tetragonal CaLaZn (No. 107) was studied in SevenNet-l3i5 (machine-learned potential), where its formation energy equals -0.20 eV per atom.